Compound & Symmetry & Case & experiment & Functional & Remark & Result \\
\hline
C & Fd-3m & +3% biaxial strain in the (110) plane, other dimensions held & - & LCBOP (force field) & - & E_strained − E_unstrained 36.05 meV per atom; mean in-plane stress (negative in compression) 31.60 GPa \\
HfMoS3Te & P3m1, #156 & pressure: 4 GPa & - & r2SCAN+D3(BJ) & - & lowest zone-center optical phonon frequency (negative if imaginary) 32.30 cm^-1 \\
La4N2Se3 & C2/c, #15 & - & - & r²SCAN & - & lowest zone-center optical phonon frequency (negative if imaginary) 69.02 cm^-1 \\
high-pressure clinoenstatite (MgSiO3) & C2/c & at 8 GPa & MgSiO3 (enstatite, Pbca) at ambient pressure: band gap = 8.8 eV (300 K, normal-incidence specular reflectance) & HSE & - & computed minimum direct energy gap 7.099 eV \\
ScRh3 & Pm-3m & - & - & HSE & - & DOS within ~0.2 eV of E_F 0.607 states/eV per atom; Fermi velocity averaged over the Fermi surface 5.324 10⁵ m/s \\
Ni2AuCd & P4/mmm, #123 & uniaxially strained by -0.5% along [100] & - & PET-MAD-S 1.6 (machine-learned potential) & without LO-TO splitting & ω_max(Γ) 225 cm^-1 \\
Zn2Ge2P2SbAs & P1, #1 & under biaxial strain of +2.4% in the (001) plane, other dimensions fixed & - & MACE-MPA-0+D3(BJ) (machine-learned potential) & - & E_strained − E_unstrained 12.30 meV per atom; mean in-plane stress (negative in compression) 3.474 GPa \\
Mg2Mn2SeTe3 & P-4m2, #115 & fixed Mg2Zn2SeTe3 cell & - & LDA & - & magnetization M 1.2 μB per atom \\
ZrMn2Co2Cu & Imm2, #44 & - & - & LDA & not the ground state; doubtful: it includes the strain energy of another functional's geometry & energy relative to the composition-weighted average of ZrCo4Cu and ZrMn4Cu in their F-43m forms 2.823 meV per atom \\
Pb4SSeTe2 & R3m, #160 & - & - & HSE & without LO-TO splitting & ω_max(Γ) 253 cm^-1 \\
Mg3AlGaSe6 & R3m & +1.5% uniaxial strain along [1-100] & - & PET-OMAD-S+D3(BJ) (machine-learned potential) & - & E_strained − E_unstrained 0.681 meV per atom; uniaxial stress σ (positive in tension) 0.645 GPa \\
SnTiSi2O7 & C2, #5 & fixed SnZrSi2O7 cell & - & GGA-PBEsol & - & lowest zone-center optical phonon frequency (negative if imaginary) -41.63 cm^-1; average electronic part of the relative permittivity 5.190; directionally averaged long-wavelength refractive index 2.278 \\